PBEsol on HSE06 geometries predicts that substitutional phosphorus on the aluminum site in corundum (alumina) (charge state +1, total spin 1/2, approximate point group C3) (remark: this charge is never the stable one) has a net spin on all the Al atoms of 0.03 electrons, a net spin on all the O atoms of 0.53 electrons and a net spin on all the P atoms of 0.44 electrons. rev-vdW-DF2 predicts that NbCl3_ads → NbCl2_ads + Cl_ads on silicon-terminated NbSi2(10-12) (remark: this method puts whole depositions too far uphill; the surface itself rearranges) has a reaction energy (each species adsorbed separately) of -0.12 eV. r²SCAN + Kubo-Greenwood on PBEsol geometries gives a random distribution of molybdenum vacancies in tetragonal Mo2N (dimolybdenum nitride) in #141 (c = 12.0/100 per lattice site, or 18% relative to Mo sites only, static ions, directional average) (remark: not checked against measurements; the perfect host distorts too; even the perfect host changes shape in PBEsol, so it may not keep this structure) a residual resistivity of 178 μΩ cm and a residual resistivity per defect concentration of 15 μΩ cm per % of sites. rev-vdW-DF2 predicts that a 3-atom W cluster on bare bixbyite In2O3(111) (putative ground state, reactive adsorption included) (remark: the same calculation in r2SCAN+rVV10 missed its lab check; may include a change of the surface itself; it reacts with the surface, and a lower structure may well be missing) has a binding energy per atom against isolated adatoms (positive if bound) of -0.52 eV, an energy per atom relative to the bulk metal of 1.07 eV and a binding energy per atom against free atoms (positive if bound) of 7.66 eV. r2SCAN meta-GGA predicts that an O atom (bonded to 1 In, 2 Ga and 1 Zn; 3.92 Å from the defect) at interstitial H (charge +1; as a hydroxyl; nearest metals Zn at 2.5 Å, Zn at 2.5 Å, Zn at 2.5 Å, Ga at 3.2 Å and Ga at 3.2 Å) in a-InGaZnO (In:Ga:Zn = 1:2:1) (remark: such values missed their lab check; a learned potential made the glass) has a quadrupole coupling C_Q of ¹⁷O of 2.61 MHz and a field-gradient asymmetry η of 0.83. harmonic transition-state theory on r²SCAN+rVV10//rev-vdW-DF2 gives the reaction Ru(CH3)Cp(CO)2* → RuCp(CO)2* + CH3* on Ru(0001) (remark: the same calculation in rev-vdW-DF2 missed its lab check on barriers; it probably has a faster way to split) a log10 of the forward rate constant in s⁻¹ (200 °C) of 9.3, a log10 of the forward rate constant in s⁻¹ (300 °C) of 9.9, a log10 of the forward rate constant in s⁻¹ (400 °C) of 10.4, a log10 of the backward rate constant in s⁻¹ (300 °C, per site at unit coverages) of -2.7 and a log10 of the reaction probability per collision from the gas (300 °C) of 0.0. rev-vdW-DF2 predicts that the reaction Rh(hfac)(CO)* → Rh(hfac)* + CO* on Rh(111) (hfac: hexafluoroacetylacetonate) (remark: this method puts whole depositions too far uphill) has a reaction energy (each species adsorbed separately) of 0.26 eV. PBEsol + Boltzmann transport with a constant mean free path predicts that cubic InAu2Lu in #225 (r2SCAN lattice parameters and atomic positions) (remark: the same calculation in r2SCAN missed its lab check; the mean Hall coefficient's sign depends on the scattering that is assumed) has an ordinary weak-field Hall coefficient at 295 K (negative if electron-like) of 0.986 ×10⁻¹⁰ m³/C. PBEsol ΔSCF on r²SCAN+rVV10 geometries gives a Zr atom (bonded to 4 Cl, and to 2 N of the surface) of intact adsorbed ZrCl4 on amorphous Si3N4 with 4.3 NH2 and 4.3 NH per nm² (coverage 0.86 per nm²) (remark: its lab check passed, but had no case like this; one small patch, and a learned potential made the glass; the surface is metastable, as it has a lower form; its calibration, in a metal, may not carry over; less sure, as electrons probably drifted into a level that the hole pulls down; less sure for a transition metal in a compound) a core-level Zr 3d5/2 binding energy (from the vacuum level of the adsorbate-free surface, calibrated to one measured line) of 185.80 eV. ωB97M-V//ωB97X-D3(BJ) predicts that the reactant complex of the gas-phase reaction MoCl5 + cyclo[NHSiH2NHSiH2] → Mo(cyclo[NSiH2NHSiH2])Cl4 + HCl (doublet; second reactant: a molecular model of a silazane ring of two Si; surface modeled: silicon nitride) (remark: not checked against measurements; a structure keeps a stray imaginary mode) has an enthalpy at 298 K relative to the separated reactants of -91.7 kJ/mol. HSE06 on r²SCAN geometries gives a Ga atom (bonded to 4 O; 3.67 Å from the defect) at an O vacancy (charge 0; the missing O was bonded to 2 Ga and 1 Zn; nearest metals Ga at 1.6 Å, Ga at 1.7 Å, Zn at 1.8 Å, Ga at 3.7 Å and Zn at 3.9 Å) in amorphous In-Ga-Zn oxide (In:Ga:Zn = 1:3:2) (remark: such values missed their lab check; a learned potential made the glass) a quadrupole coupling C_Q of ⁷¹Ga of -19.2 MHz. r2SCAN meta-GGA gives orthorhombic TiSi2 (titanium disilicide) in #70 (C54 phase, b < a < c, uniaxial tension along [011], all other stress components relaxed) a transverse strain (along [100], at 1% tensile strain) of 0.0 %, a transverse strain (along [100], at 2.5% tensile strain) of -0.1 %, a transverse strain (along [100], at 5% tensile strain) of -0.3 %, a transverse strain (along [100], at 7.5% tensile strain) of -0.5 % and a transverse strain (along [100], at 10% tensile strain) of -0.7 %. HSE06 ΔSCF on r²SCAN geometries gives an In atom (with a share of the trapped electrons; neighbours O at 2.13, 2.23, 2.32 and 2.64 Å; nearest metal In at 2.88 Å; 2.04 Å from the defect) at an O vacancy holding one H (charge -1; as H on metal; the missing O was bonded to 4 In; nearest metals In at 2.0 Å, In at 2.1 Å, In at 2.2 Å, In at 2.8 Å and Ga at 3.3 Å) in amorphous oxide of In and Ga in the atomic ratio 1:2 (remark: not checked against measurements; a learned potential made the glass; metals trap two of the electrons, and in HSE06 such forms are almost never as stable as charge +1; without the cell's charged background, about 0.2 eV higher per unit of positive charge) a core-level In 3d binding-energy shift (relative to its element's mean in the defect-free film) of -0.06 eV. RPBE//rev-vdW-DF2 predicts that the reaction BO* → B* + O* on Ir(111) (remark: not checked against measurements) has a reaction energy (each species adsorbed separately) of 1.36 eV. transition-state theory on optB88-vdW//r²SCAN+rVV10 predicts that the reaction O-[C3H7Cl2Si]* + HfCp(NMe2)3 → O-Hf(C5H5)(NMe2)2* + [C3H7Cl2Si]NMe2* (HfCp(NMe2)3 = (cyclopentadienyl)tris(dimethylamido)hafnium) at a full inhibitor layer of trichloro(propyl)silane (bound by Si(nPr)Cl3 + H* → SiC3H7Cl2* + HCl; 2.5 per nm²), less one molecule per cell, on OH-terminated amorphous HfO2 (6.7 OH nm⁻²) (1.19 nm² supercell, gas pressure 10 Pa) (remark: not checked against measurements; one patch of a glass that a learned potential made; with estimated vibrations) has a log10 of the rate constant of the reaction from the adsorbed state in s⁻¹ (250 °C) of -13.4. ωB97M-V/C-PCM//B3LYP-D4 gives the aqueous cleavage of the Ge-N bond of Ge(OH)3-NHGeH3 (a cluster model of germanium oxynitride) by acid hydrolysis with H3O⁺ (explicit solvation by 3 further H2O, 1 mol dm⁻³ etchant, by an associative mechanism) (remark: this method missed its lab check; in ωB97M-V/SMD it lies below a neighboring minimum, so is no barrier from that side) a Gibbs energy of the second transition state relative to the separated reactants (H transfer, 25 °C) of 2.6 kJ/mol. rev-vdW-DF2 predicts that rhombohedral CoF3 (cobalt trifluoride) in #167 (remark: open d shells are described poorly without a U) has a shortest Co-F distance of 1.857 Å and a shortest F-F distance of 2.620 Å. LC-ωPBE gives Si dangling bond back-bonded to two Si and one O near the SiO2/Si(001) interface (1.2 Å into the Si from interface 1, total charge 0, reaction: Si• + H2S → Si-SH + H) (remark: one path at one site in one model; the bonds that change differ from those named; the released atom ends up bonded, not free; not checked against measurements) a reverse barrier of 1.44 eV. RPBE on r²SCAN geometries predicts that Al on W's site in amorphous W36Si14N50 (mean over sites) (remark: not checked against measurements; a learned potential made the glass; the glass settled further at some sites; sites were chosen for an easy hop of the host's atom) has a barrier to hop into a neighbouring W vacancy of 0.83 eV. PBEsol + SOC + Landauer transport predicts that the (11-20) twin boundary in WC-type WC (remark: the same calculation in r2SCAN missed its lab check on pure metals' clean boundaries) has a specific resistance of 17.3 fΩ m², a mean electron reflection probability of 82.5 % and a Landauer conductance per area of 0.04767 ×10¹⁵ S/m². r2SCAN meta-GGA gives wurtzite GaN with Mg on 8.33% of the cation sites and O on 8.33% of the anion sites (stress-free, one quasi-random Ga44Mg4N44O4 cell, uniform polarization reversal through the layered hexagonal structure) (remark: not checked against measurements) a switching barrier of 419.1 meV per formula unit and an energy of the reversed state relative to the start, with the dopants left in place of 0.2 meV per formula unit. CCSD(T)//ωB97X-D3(BJ) gives the gas-phase dissociative electron attachment e⁻ + GeCp(OH) → Ge(OH)⁻ + Cp (remark: not checked against measurements) a thermochemical threshold energy at 0 K of 2.23 eV. r²SCAN+rVV10 predicts that the polar Pca2₁ phase of HfO2 with 3.12 cat.% Sr and compensating vacancies on 1.56% of O sites (one Hf31SrO63 quasi-random supercell as a single-domain (001) film, equibiaxial strain of 0%, Voigt axes set with 1 on the long axis and 3 on the polarization vector counted from the fluorite structure) (remark: not checked against measurements) has an elastic constant C44 of 95 GPa, an elastic constant C55 of 91 GPa and an elastic constant C66 of 127 GPa. HSE06 hybrid DFT predicts that a C3≡Si• dangling bond near the SiO2/4H-SiC(1-100) interface (0.3 Å into the 4H-SiC from interface 1) (remark: one site in one model; this method failed its lab check) has a transition level above valence band of amorphous SiO2 (0/-1) of 5.10 eV and a transition level below conduction band of amorphous SiO2 (0/-1) of 2.37 eV.